Calculated properties

Q: What does DFT-r2SCAN give for a Na-on-Ga substitution (Na_Ga) in alpha-GaN (charge -1, Cs but nearly C3v symmetry, local vibrational mode: the 7th highest of 8, mostly of atoms other than the defect's Na, in a phonon gap)?
A: The share of the mode's kinetic energy (on an N 2.20 Å from the defect's Na) is 0.33, the share of the mode's kinetic energy (on an N 2.19 Å from the defect's Na, the higher in share of 2 such) is 0.18, the share of the mode's kinetic energy (on an N 2.19 Å from the defect's Na, the lower in share of 2 such) is 0.16, the share of the mode's kinetic energy (on the defect's Na) is 0.07 and the share of the mode's kinetic energy (on an N 2.22 Å from the defect's Na) is 0.03.

Q: What does DFT-PBEsol give for Pt randomly substituted for Ni in NiAl [Pm3̄m, No. 221] (defect-to-lattice-site ratio 6.1:100, corresponding to 12% of the nickel positions)?
A: The density is 7.05 g/cm³ and the volume change from the perfect crystal with as many sites (uncertain by 0.5 points or more) is 3.4 %.

Task: estimate the harmonic transition-state theory on optB88-vdW//rev-vdW-DF2 result for the reaction AlH2(Me-amd)* → AlH2* + Me-amd* on Al/Cu-terminated η2-CuAl(001) (axes b < c < a) (Me-amd: N,N'-dimethylacetamidinate) (remark: the same calculation in rev-vdW-DF2 missed its lab check on barriers).
Answer: log10 of the forward rate constant in s⁻¹ (200 °C) 9.4, log10 of the forward rate constant in s⁻¹ (300 °C) 10.3, log10 of the forward rate constant in s⁻¹ (400 °C) 10.9, log10 of the backward rate constant in s⁻¹ (300 °C, per site at unit coverages) 8.5 and log10 of the reaction probability per collision from the gas (300 °C) 0.0

Task: estimate the DFT-HSE06 result for a Ga vacancy near the interface of SiO2 on the polar faces of Al0.25Ga0.75N (1.2 Å into the Al0.25Ga0.75N from interface 2, the N face, (000-1), of Al0.25Ga0.75N against SiO2, at a site bonded to 4 N, Fermi level at the VBM of Al0.25Ga0.75N, against α-Ga) (remark: one site in one model; includes a wider rearrangement of the stack; not converged with the cell's size; a hybrid's energy for a metal is a doubtful reference; not checked against measurements).
Answer: formation energy (charge +2) 2.10 eV, formation energy (charge +1) 3.97 eV and formation energy (charge 0) 5.99 eV